At the MACE-MPA-0 (machine-learned potential) level, Au$_2$Sc$_2$Sr$_3$O$_5$Se$_2$ (I4/mmm) shows a softest optical mode frequency at q = 0 (negative if unstable) of -69.40 1/cm. At the LDA level, intermetallic TaMnFeSn (F-43m) shows a softest optical mode frequency at q = 0 (negative if unstable) of 162.0 1/cm. According to HSEsol, Ga$_3$InP$_2$Sb$_2$ (Pm) has a softest optical mode frequency at q = 0 (negative if unstable) of 21.67 1/cm. According to PBEsol, CaAgAs (calcium silver arsenide) (P6$_3$mc) has a softest optical mode frequency at q = 0 (negative if unstable) of 68.69 1/cm. According to r2SCAN, AlN (aluminum nitride) (P4$_2$/mnm) (-1% biaxial strain parallel to (110)) has a softest optical mode frequency at q = 0 (negative if unstable) of 121.2 1/cm, a mean κ$_{lat}$ (T = 300 K) of 259.8 W/mK, an in-plane (⊥ c) lattice thermal conductivity at 300 K of 224.9 W/mK, a phonon thermal conductivity along the c-axis at 300 K of 329.6 W/mK and a direction-averaged lattice contribution to the thermal conductivity at 300 K with every element isotopically pure of 260.1 W/mK. As measured, unstrained AlN (P63mc) has a thermal conductivity of 260 W/(m K) (ceramic, >99.8% purity). As measured, unstrained AlN (hexagonal, P63mc) has a thermal conductivity of 285 W/(m K). As measured, unstrained AlN (wurtzite, P63mc) has a thermal conductivity of 180 W/(m K) (ceramic). At the HSE06 level, intermetallic BaMgPt$_2$Zn (I-4m2) shows a softest optical mode frequency at q = 0 (negative if unstable) of 77.90 1/cm. According to PBEsol, Ga$_3$NAs$_2$ (Pmm2) has a softest optical mode frequency at q = 0 (negative if unstable) of 59.28 1/cm. According to PET-MAD-S 1.6 (machine-learned potential), Ca$_4$Zn$_2$SbAsBi$_2$ (Cm) has a softest optical mode frequency at q = 0 (negative if unstable) of 47.27 1/cm.